Calculated properties

an extra Li atom in amorphous Ta50N32O18, relaxed from the largest voids, mean over sites by DFT-r2SCAN (remark: a learned potential made the glass) => QB(Li), relaxed site 0.89 e, atoms-in-molecules (AIM) volume of Li at its stable site 3.1 Å^3, magnetic moment of Li at rest (not at a saddle point) 0 μB, shortest interatomic distance from Li after relaxation 1.88 Å